Calculated properties

compound  space group  method  volume per atom [Å³ per atom]
RbLiMnO3  Cmcm  r2SCAN+U  12.5